First-principles data

Within r²SCAN, with half a hole, F6 H3 N1 (#146) (element: N, hole: half) is found to have a first inflection of the N K edge with half a hole of 405.50 eV, a first peak of the N K edge with half a hole of 405.90 eV, a cross-section at the first peak of the N K edge with half a hole of 26.585 Mb and a tallest peak of the N K edge with half a hole of 405.90 eV.